{"formula": "Hf2B", "sg": "P-6m2", "xc": "DFT (r2SCAN)", "formation enthalpy [eV atom⁻¹]": -0.53}
{"formula": "WAuSe3", "sg": "P2", "xc": "r²SCAN+rVV10", "ρ_calc [g cm⁻³]": 8.27, "E_compound − E_competing phases [meV/atom]": 44, "E_coh per atom [eV atom⁻¹]": 4.42}
{"formula": "TcTlO3", "sg": "Pm-3m", "xc": "PBEsol+DMFT at 600 K", "proportion of states on the magnetic ions at the poorer edge of the DMFT band gap, defined as 0 if the gap is absent or set by a broad band [%]": 0.00}
{"formula": "GaSr3O2", "sg": "P-6m2", "xc": "DFT (r2SCAN)", "atomic volume [Å3/atom]": 21.4}
{"formula": "GaFe2Sm5", "sg": "I4/mcm", "xc": "DFT (r2SCAN)", "remark": "4f moments left out", "maximum local moment m_max [Bohr magnetons]": 2.56, "saturation magnetization [T]": 0.00, "modulus of the electron spin polarization P(EF) [%]": 0.00, "energy change from FM to the most stable non-FM ordering [meV per magnetic atom]": -41}
{"formula": "GaCrCo2", "sg": "Fm-3m", "xc": "DFT (r2SCAN)", "maximum local moment m_max [Bohr magnetons]": 1.65, "saturation magnetization [T]": 0.79, "modulus of the electron spin polarization P(EF) [%]": 66, "energy change from FM to the most stable non-FM ordering [meV per magnetic atom]": 5, "lab value": "saturation moment per atom 0.752 μB (L2_1 Heusler)"}
{"formula": "ZnNi2MoP3", "sg": "Pm", "xc": "r²SCAN+rVV10", "atomic volume [Å3/atom]": 13.4}
{"formula": "AlO(NO3)", "sg": "Pca21", "xc": "r²SCAN+rVV10", "atomic volume [Å3/atom]": 10.5}
{"formula": "LiNa5B6O12", "sg": "C2", "case": "compare: mixture", "xc": "PBEsol against the same mixture relaxed again", "PBEsol decomposition energy ΔE_decomp (compound minus competing-phase mixture) [meV/atom]": 49}
{"formula": "MoGa2BaS6", "sg": "P-1", "xc": "DFT (r2SCAN)", "ρ_calc [g cm⁻³]": 3.78, "E_compound − E_competing phases [meV/atom]": 96, "E_coh per atom [eV atom⁻¹]": 4.29}
{"formula": "Mn4CsSbS3", "sg": "Cmcm", "xc": "hybrid DFT (HSE06)", "formation enthalpy [eV atom⁻¹]": -0.99}
{"formula": "TaHfTbN4", "sg": "Pbca", "xc": "DFT (r2SCAN)", "ρ_calc [g cm⁻³]": 11.09}